Simulation summary

Formula; Case; Functional; Remark; Conversion reaction energy [eV]
pristine monoclinic HfO2(-111); reaction Hf* + 2 Zn(CH3)2(g) → [2 Zn in Hf's place]* + Hf(CH3)4(g) at a top Hf atom (originally bonded to 6 O), 1.31 nm² cell; r2SCAN+rVV10; not checked against measurements; 4.65